Simulation summary

With PBEsol ΔSCF on r2SCAN+rVV10 geometries, we obtain for a surface Mg atom (bonded to 5 O, and to S of the adsorbate; 0.1 Å above the adsorbate-free surface's top heavy atom) beside reacted H2S (split into SH (on Mg) and H (on O)) on pristine MgO(100) (coverage 0.71 per nm²) (remark: its lab check passed, but had no case like this; other products may be lower) a core-level Mg 2p3/2 binding-energy shift (relative to the substrate's own line) of 0.54 eV.
Calculations on a Mg atom (bonded to 4 C, and to 2 Ru of the surface) of intact adsorbed MgCp2 on pristine RuAl(110) (coverage 1.00 per nm²) with RPBE ΔSCF on r2SCAN+rVV10 geometries (remark: not checked against measurements; partly dissociated, with a bond stretched by over 18%; at best metastable, as a reacted form is lower) yield a core-level Mg 2p3/2 binding-energy shift (relative to Mg bonded to 10 C in gaseous MgCp2, after adding the adsorbate-free surface's work function) of -1.75 eV.